Q: What does PBEsol give for the (11-20) surface of CoPt3Cu3 in R3m (4.0 Å film)?
A: The workfunction is 5.02 eV.

Q: What does PBEsol give for Ti3CuAg2S8 in No. 166?
A: The isotropic aggregate VS is 1.914 km/s and the Debye temperature (elastic) is 243.8 K.

Q: What does r²SCAN+rVV10 give for Ac2CoSnO6 in No. 12 (remark: not the ground state)?
A: The largest local magnetic moment (spin contribution) is 2.623 μ_B.

Task: estimate the PBEsol result for the (001) surface of Sc4AsSe4 in No. 87 (5.4 Å slab).
Answer: D(E) averaged from about 0.2 eV below to about 0.2 eV above EF 0.535 states/eV per atom

Task: estimate the HSE06 result for a neutral F vacancy (VF) in CsAgZrF6 in No. 149 (54-atom cell, chemical potentials of the pure elements) (remark: doubtful: it includes the strain energy of another functional's geometry).
Answer: E_form 5.43 eV

Task: estimate the optB88-vdW result for Ti2GaN in P63/mmc.
Answer: D(E) averaged from about 0.4 eV below to about 0.4 eV above EF 0.437 states/eV per atom

Q: What does PBEsol give for the (001) surface of alpha-Np (3.5 Å slab)?
A: The D(E) averaged from about 0.2 eV below to about 0.2 eV above EF is 4.179 states/eV per atom.

Q: What does HSE06 give for the (110) surface of CoCu3Al in No. 107 (5.6 Å slab)?
A: The theoretical E_gap is 0.00 eV.

Q: What does r²SCAN+SOC give for neutral antisite Pd on the Sb sublattice (PdSb) (10-fold site) in Sr3Pd4Sb4 in No. 47 (supercell of 33 atoms)?
A: The D(E) averaged from about 0.4 eV below to about 0.4 eV above EF is 0.334 states/eV per atom.

Task: estimate the r2SCAN result for CdZnSe2 in No. 160.
Answer: formation energy -0.77 eV atom⁻¹

Q: What does HSE06 give for Li-site Zn (ZnLi) in NaLiPo in No. 129 (substituted fraction x = 1/8)?
A: The theoretical largest eigenvalue gap in the neighborhood of the Fermi level is 1.081 eV and the theoretical ε(lowest unoccupied) − ε(highest occupied) is 0.000 eV.

Q: What does rMS-RPBEl give for the (11-20) surface of Ti4AuC2As in No. 187 (7.7 Å slab)?
A: The D(E) averaged from about 0.2 eV below to about 0.2 eV above EF is 0.580 states/eV per atom.

Q: What does PBEsol give for Ag-site Mo (MoAg) in orthorhombic AgCNS in No. 58 (substituted fraction x = 1/8)?
A: The a-axis lattice constant is 6.783 angstrom, the unit-cell parameter b is 11.01 angstrom, the unit cell dimension c is 3.940 angstrom, the mean nearest-neighbor distance dNN of the dopant site is 2.012 angstrom and the relative change in mean atomic volume is -7.166 %.

Q: What does PBEsol give for a (001) film of Au2Al (about 11 Å thick, with Cu for the outermost Au)?
A: The workfunction is 4.37 eV.

Task: estimate the v2-sregTM result for a neutral Ga vacancy (VGa) (site 1 of 3) in Sr2Au3Ga4Bi in No. 115 (supercell of 30 atoms).
Answer: D(E) averaged from about 0.4 eV below to about 0.4 eV above EF 0.441 states/eV per atom

Task: estimate the HSE06 result for the (010) surface of Mn2Ag2AlS6 in No. 12 (5.1 Å slab).
Answer: workfunction 5.73 eV

Q: What does MACE-MPA-0 (machine-learned potential) give for MgY5Sc4 in No. 123?
A: The lowest optical phonon frequency at Γ (imaginary shown as negative) is 43.47 cm⁻¹.

Q: What does PBEsol give for InGa5PAs5 in P1?
A: The harmonic average of the effective mass of holes over crystal directions is 0.072 mₑ and the ΔH_mix relative to Ga6PAs5 (Cm) and In6PAs5 (Cm) is 12.84 meV atom⁻¹.

Task: estimate the PBEsol result for Nb-site Hf (HfNb) in TiTaNbMo6 in No. 42 (substituted fraction x = 1/4).
Answer: substitution energy 0.46 eV

Task: estimate the PET-MAD-S 1.6 (machine-learned potential) result for neutral antisite Zn on the La sublattice (ZnLa) in BaLa2Zn3 in No. 123 (24-atom cell, chemical potentials of the pure elements).
Answer: E_form 0.77 eV

Task: estimate the mBEEF result for Te-site Sb (SbTe) (3-fold site) in In2Te3 in No. 8 (substituted fraction x = 1/21) (remark: doubtful: it includes the strain energy of another functional's geometry).
Answer: substitution energy 1.11 eV

Q: What does MS0 give for Zr2Nb2Fe4As3P in No. 6?
A: The D(E) averaged from about 0.4 eV below to about 0.4 eV above EF is 0.613 states/eV per atom.

Q: What does r2SCAN give for the (010) surface of Ba2Bi2O2Te3 in C2/m (4.3 Å film)?
A: The specific surface energy is 0.36 J m-2.

Q: What does BEEF-vdW give for the (0001) surface of MgNi2Cu3 in No. 166 (18.8 Å slab) (remark: doubtful)?
A: The D(E) averaged from about 0.2 eV below to about 0.2 eV above EF is 0.684 states/eV per atom.

Q: What does HSE06 give for the (001) surface of Ti2NbCo3 in Imma (11.7 Å film)?
A: The D(E) averaged from about 0.2 eV below to about 0.2 eV above EF is 0.379 states/eV per atom.

Task: estimate the MACE-MPA-0 (machine-learned potential) result for DyNbO4 in No. 15.
Answer: cell volume per atom 12.8 Å^3/atom

Task: estimate the BEEF-vdW result for the (100) surface of Mo2Ge3 in No. 12 (11.1 Å slab).
Answer: D(E) averaged from about 0.2 eV below to about 0.2 eV above EF 0.567 states/eV per atom

Q: What does r²SCAN+SOC give for SrCa3Rh in P-1?
A: The D(E) averaged from about 0.2 eV below to about 0.2 eV above EF is 0.609 states/eV per atom.

Task: estimate the PET-OMat-S (machine-learned potential) result for SrPdIn4 in No. 63.
Answer: K0 49 GPa

Task: estimate the r2SCAN result for the (100) surface of Pd2Au6Al in No. 12 (7.0 Å slab).
Answer: D(E) averaged from about 0.2 eV below to about 0.2 eV above EF 0.309 states/eV per atom

Task: estimate the r2SCAN result for the (110) surface of TiPdSi in No. 62 (6.4 Å slab).
Answer: average nearest-neighbor distance 2.420 angstrom, vertical distance between the film's topmost and bottommost nuclei 5.668 angstrom and shortest interatomic distance 2.310 angstrom

Task: estimate the r2SCAN result for a neutral Cu vacancy (VCu) (10-fold site) in LaNiCu2 in No. 160 (supercell of 32 atoms).
Answer: D(E) averaged from about 0.4 eV below to about 0.4 eV above EF 0.573 states/eV per atom